At the r²SCAN level, NiCu7 (space group C2/m) (+2.4% biaxial (001) strain at constant perpendicular cell length) shows a calculated band gap Eg of 0.00 eV.
According to PBEsol, alpha-LiAlO2 (space group R-3m) (-0.75% biaxial strain in the (0001) plane) (remark: without LO-TO splitting) has an ω_max(Γ) of 724 cm⁻¹.